Cl at the coincidence interface of Ru(0001) with Si-terminated 3C-SiC(111) (most stable site, one solute atom per 0.76 nm², matched at 4:3 surface cells, rotated by 30°, SiC strained by 1.4% and 1.4%) was studied in r²SCAN (remark: an idealized interface, with no sites tried inside the SiC), where its shortest Cl-Si distance from the solute equals 2.15 Å, its shortest Cl-Ru distance from the solute equals 2.36 Å, its Bader charge of the Cl solute equals -0.75 e, its Hirshfeld magnetic moment of the Cl solute equals 0.00 μB and its Voronoi volume of the Cl solute equals 15.9 Å³. Within LC-ωPBE-D3(BJ)/SMD//B3LYP-D4, the aqueous cleavage of the Si-N bond of Si(NH2)3-N(CH3)2 (a cluster model of SiCN) by HF with H3O⁺ (3 further explicit waters, etchant at 1 mol/L, its parts already together, associative path) (remark: this method missed its lab check) is found to have a Gibbs energy of the reactant complex relative to the separated reactants (25 °C) of -63.2 kJ/mol, a Gibbs energy of the first transition state relative to the separated reactants (Si-F forms, 25 °C) of -51.8 kJ/mol, a Gibbs energy of the intermediate relative to the separated reactants (adduct, 25 °C) of -135.2 kJ/mol, a Gibbs energy of the second transition state relative to the separated reactants (Si-N breaks, 25 °C) of -86.8 kJ/mol and a Gibbs energy of the product complex relative to the separated reactants (25 °C) of -219.8 kJ/mol. Within r²SCAN, the (111)/(110) interphase boundary between fcc rhodium and CsCl-structure RhAl (stacking listed from the bottom, 10:5 coincidence supercell, up to 2.4% strain, close-packed rows aligned) (remark: this method missed its lab check; an idealized interface; it has moments that may be an artifact) is found to have a work of adhesion (between the lower Rh and the upper RhAl) of 3.86 J/m². the gas-phase ion-pair formation e⁻ + TiMeF2 → TiF2⁺ + CH3⁻ + e⁻ was studied in PBE0-D3(BJ)//ωB97X-D3(BJ) (remark: not checked against measurements), where its thermochemical threshold energy at 0 K equals 10.68 eV. Within ωB97M-V//ωB97X-D3(BJ), the gas-phase protolysis Co(acac)2 + HCOOH → Co(HCOO)(acac) + Hacac (Hacac: acetylacetone (enol), acac: acetylacetonate) (remark: this method missed its lab check on activation energies; the saddle lies below the separated products) is found to have an activation enthalpy at 298 K (from separated reactants, quartet path) of -11.2 kJ/mol. Within HSE06 ΔSCF on r²SCAN+rVV10 geometries, a surface N atom (bonded to 2 Si, and to Al of the adsorbate; 0.3 Å below the adsorbate-free surface's top heavy atom) beside intact adsorbed AlMe2Cl on beta-Si₃N₄ (0001) (clean surface) (θ = 0.67 nm⁻²) (remark: its lab check passed, but had no case like this; the surface is metastable, as it has a lower form; at best metastable, as a reacted form is lower) is found to have a core-level N 1s binding energy (from the vacuum level of the adsorbate-free surface, calibrated to one measured line) of 403.05 eV and a core-level N 1s binding-energy shift (relative to the substrate's own line) of 0.39 eV. Within RPBE on rescaled rev-vdW-DF2 geometries, the Br_Ir defect 4.4 Å beneath the Al/Ir-terminated (110) surface of IrAl (remark: the same calculation in rev-vdW-DF2 missed its lab check on pure metals) is found to have a substitution energy (Br taken from gaseous HBr minus ½ H2, Ir returned to solid Ir) of 6.46 eV. a Pca2_1 ZrO₂ (101) slab in vacuum (8 cation layers) (polar c axis, F⁻ adsorption on the positive face and F-for-O substitution on the negative face, 2 of each per 37 Å² surface cell) was studied in one-shot HSE06 on r²SCAN+rVV10 orbitals and geometries (remark: this method missed its lab check; the k-mesh can miss a band edge), where its ionisation energy (from the bulk band edge, polarization's positive face) equals 8.41 eV and its ionisation energy (from the bulk band edge, polarization's negative face) equals 6.64 eV. the reaction Rh(acac)(cod)* → Rh(cod)* + acac* on Rh(111) precovered with 10.2 H per nm² (1.57 nm² cell, acac: acetylacetonate, cod: 1,5-cyclooctadiene) was studied in harmonic transition-state theory on rev-vdW-DF2 (remark: this method missed its lab check on clean surfaces' barriers; DFT didn't follow the whole path; may be too fast, as any rise to the separated fragments isn't counted), where its log10 of the forward rate constant in s⁻¹ (200 °C) equals 9.7, its log10 of the forward rate constant in s⁻¹ (300 °C) equals 10.3 and its log10 of the forward rate constant in s⁻¹ (400 °C) equals 10.8. tetragonal P42/nmc HfO₂ with Y substituting 6.25% of the cation sites and charge-compensating vacancies on 1.56% of the O sites (film constrained in plane to the (111) net of the polar phase, biaxially strained by +3%, own lowest-energy orientation, alloy modeled by one Hf₃₀Y₂O₆₃ SQS) was studied in GGA-PBEsol (remark: the same calculation in r2SCAN+rVV10 missed its lab check; the tetragonal cell is distorted, and is tetragonal only on average), where its mean static permittivity (at fixed strain) equals 28.8, its static permittivity normal to the film (at fixed strain, with its fourfold axis at about 55° to the film's normal) equals 24.0, its lowest principal static permittivity (at fixed strain) equals 20.5, its middle principal static permittivity (at fixed strain) equals 29.5 and its highest principal static permittivity (at fixed strain) equals 36.5. Within r²SCAN+rVV10, the reaction Ru(tmm)(CO)3 → Ru(tmm)(CO)2* + CO* (Ru(tmm)(CO)3 = tricarbonyl(trimethylenemethane)ruthenium) at a full inhibitor layer of (dimethylamino)trimethylsilane (bound by SiMe3(NMe2) → SiC5H14N* + ½ H2; 1.8 per nm²), less one molecule per cell, on bare Pt(111) (1.67 nm² cell) is found to have a reacting Ru-C distance at the transition state of 2.73 Å, a reacting Ru-Pt distance at the transition state of 2.59 Å and a reacting C-Pt distance at the transition state of 1.86 Å. An O atom (bonded to H and C, and to Al of the surface) of intact adsorbed tBuOH on OH-terminated amorphous Al₂O₃ (7.2 OH nm⁻²) (θ = 0.90 nm⁻²) was studied in r²SCAN+rVV10 (remark: one small patch, and a learned potential made the glass; the surface is metastable, as it has a lower form), where its bond length O-H equals 0.97 Å, its bond length O-C equals 1.47 Å, its bond length O-Al (to the surface) equals 1.99 Å and its height above the adsorbate-free surface's top heavy atom equals 0.0 Å. Within r²SCAN-D4//ωB97X-D3(BJ), the gas-phase dissociative ionization e⁻ + Si(O)HMe → SiHMe + O⁺ + 2 e⁻ (remark: not checked against measurements) is found to have a thermochemical threshold energy at 0 K of 20.32 eV. Cl atom adsorption on the (0001) surface of Ru (P6₃/mmc, no. 194) (Cl in a mid-terrace fcc site, bound to 3 terrace Ru atoms, one Cl per 8.1 Å of step, close-packed A step (square microfacet), unreconstructed vicinal (011̄9) surface, alternating A and B steps, mean terrace width 10.5 Å) was studied in GGA-PBEsol (remark: converged only to about 0.04 eV), where its change in the work function from the clean surface's equals -0.08 eV. Within ωB97M-V//ωB97X-D3(BJ), the gas-phase dissociative electron attachment e⁻ + PhEt → Ph⁻ + C2H5 (parent molecule: ethylbenzene) (remark: not checked against measurements) is found to have a thermochemical threshold energy at 0 K of 3.22 eV. a free-standing Hf₀.₅Zr₀.₅O₂ slab (parent phase: tetragonal P42/nmc, orientation: (101), cation layers: 5) (Miller indices referred to a 3.6 × 3.6 × 5.2 Å cell, alternating Hf and Zr planes, 3 NH₃ adsorbed per 45 Å² cell on each surface) was studied in r²SCAN+rVV10 (remark: not checked against measurements; it may have no barrier to the lower form; some molecules are loosely bound and turn easily; sensitive to the arrangement of H; only metastable), where its mean Bader charge of NH3 bound to no cations (at the face with the higher vacuum level) equals 0.00 e, its mean bond length of NH3 bound to 1 cation (at the face with the higher vacuum level) equals 2.33 Å, its mean Bader charge of NH3 bound to 1 cation (at the face with the higher vacuum level) equals 0.05 e, its mean bond length of O bound to 2 cations (at the face with the higher vacuum level) equals 2.04 Å, its mean Bader charge of O bound to 2 cations (at the face with the higher vacuum level) equals -1.30 e and its mean bond length of O bound to 3 cations (at the face with the higher vacuum level) equals 2.13 Å. Within scalar-relativistic ωB97M-V, a free pair of neutral bromine and molybdenum atoms (ΔE = E_pair − ΣE_atom, lowest electronic state identified) (remark: not checked against measurements) is found to have an interaction energy (0.7 Å apart) of 702.8 eV, an interaction energy (0.8 Å apart) of 438.2 eV, an interaction energy (0.9 Å apart) of 281.3 eV, an interaction energy (1 Å apart) of 182.5 eV, an interaction energy (1.1 Å apart) of 118.8 eV and an interaction energy (1.2 Å apart) of 77.38 eV. atomic O adlayer on Al-terminated Al₃Ti(110) (1.4 nm² of surface per periodic cell) was studied in RPBE//rev-vdW-DF2 (remark: not checked against measurements), where its mean formation energy per adsorbate (0.7 per nm², against O2(g)) equals -3.74 eV. Within r²SCAN, an In atom (bonded to 5 O; 2.87 Å from the defect) at interstitial H (charge +1; as a hydroxyl; nearest metals In at 2.5 Å, In at 2.7 Å, In at 2.7 Å, In at 2.9 Å and Ga at 2.9 Å) in non-crystalline In–Ga–Zn oxide with [In]:[Ga]:[Zn] = 3:2:1 (remark: not checked against measurements; a learned potential made the glass; without the cell's charged background, about 0.2 eV higher per unit of positive charge; with the core hole its sign may differ) is found to have an initial-state In 1s binding-energy shift (relative to its element's mean in the defect-free film) of 0.31 eV and an initial-state In 1s binding-energy shift (relative to the same atom without the defect) of 0.14 eV. Within DD-PBE0 on HSE06 geometries, a pair made of germanium at the silicon position and interstitial hydrogen in 4H-SiC (4H polytype, charge 0, spin 1/2, on the quasi-cubic site of Si, about Cs symmetry, nucleus: Ge with 4 C at 1.95 to 1.96 Å, part of the defect, 2.5 Å from the atom with the most spin) (remark: this charge is never the stable one) is found to have a quadrupole coupling eQVzz/h of ⁷³Ge of -1.94 MHz and a net spin on the atom (in its Voronoi cell) of 0.004 electrons. Within RPBE//r²SCAN+rVV10, the reaction Mo(hfac)2* + Hhfac(g) → Mo(hfac)3* + 0.5 H2(g) at the added Mo atom (originally bonded to 4 Mo) on Mo(110) + adatom (simulation cell with a 1.75 nm² cross-section parallel to the surface) (remark: not checked against measurements; a state may be metastable; crowded by its periodic images) is found to have a reaction energy of the ligand's uptake of -0.02 eV. the elementary step W(CH₃)Br₄* + * → WBr₄* + CH₃* on W(110) was studied in harmonic transition-state theory on rev-vdW-DF2 (remark: this method missed its lab check on barriers; the saddle has no imaginary mode on a rigid slab; a reactant or product has no intact minimum; further bonds break past the saddle), where its log10 of the backward rate constant in s⁻¹ (300 °C, per site at unit coverages) equals 4.2. The reaction Ti* + 2 BF3(g) → [2 B in Ti's place, with 2 F adsorbed]* + TiF4(g) at a top Ti atom (originally bonded to 5 O) on bare anatase TiO2(101) (1.55 nm² cell) was studied in HSE06-D3(BJ)//r²SCAN+rVV10 (remark: not checked against measurements), where its reaction energy of the conversion equals -0.05 eV. the surface reaction CH₃CH₂CH₂* → CH₃CHCH₂* + H* on the Ni-terminated δ-Ni₂Si(100) surface (axes b < a < c) was studied in optB88-vdW//rev-vdW-DF2 (remark: the same calculation in rev-vdW-DF2 missed its lab check), where its activation barrier from the adsorbed reactant equals 0.25 eV.